At the PBE level, CaZn2Cu3 (space group Cmmm) (+3% uniaxial strain along [100]) (remark: doubtful: the k-mesh, or the interpolation on it, may be too coarse) shows a density of states N(E) averaged over approximately EF ± 0.2 eV of 0.440 states/eV per atom. At the LDA level, Heusler MnNi2Ge shows a density of states N(E) averaged over approximately EF ± 0.2 eV of 0.674 states/eV per atom, a Fermi-surface average of vF of 3.862 10⁵ m/s, a near-EF spin polarization of -25.55 % and a largest local magnetic moment (spin contribution) of 3.092 μ_B. At the PBE level, hexagonal WC (space group P-6m2) (+1% biaxial strain in the (0001) plane, other dimensions held) shows a density of states N(E) averaged over approximately EF ± 0.2 eV of 0.152 states/eV per atom, a Fermi-surface average of vF of 5.015 10⁵ m/s, a strain-induced change in total energy of 5.882 meV/atom and an avg. in-plane stress (+ = tension) of 8.829 GPa. At the vdW-DF level, intermetallic AgCuAl2 (space group Cm, No. 8) (+0.8% uniaxial deformation along [001]) shows a density of states N(E) averaged over approximately EF ± 0.2 eV of 0.336 states/eV per atom and a Fermi-surface average of vF of 10.25 10⁵ m/s.